{"formula": "Ba2GdNbO6", "sg": "I4/m, #87", "xc": "HSEsol", "spin moment at the Gd site [μ_B]": 6.84}